rev-vdW-DF2 run on surface step cyclo-CCHCH2CHCHCHCHCH* → cyclo-CCCH2CHCHCHCHCH* + H* on θ-CuAl2(101) (Al/Cu termination) finished: d(C–H) at the transition state for the bond being cleaved = 1.66 Å, imaginary frequency of the transition state (magnitude, rigid slab) = 1169 1/cm, Bader charge on the adsorbate in the transition state (net) = -2.08 e, ZPE difference between transition state and initial state = -0.19 eV
rev-vdW-DF2 run on the reaction Ir(CH2CHCH2)(CO)3* → Ir(CH2CCH2)(CO)3* + H* on Ir(211) precovered with 7.7 NH per nm², 1.82 nm² cell (remark: the barrier may be far too high, as the path may not begin at the reactant's lowest pose) finished: d(C–H) at the transition state for the bond being cleaved = 1.51 Å, imaginary frequency of the transition state (magnitude, rigid slab) = 674 1/cm, Bader charge on the adsorbate in the transition state (net) = -0.71 e, ZPE difference between transition state and initial state = -0.13 eV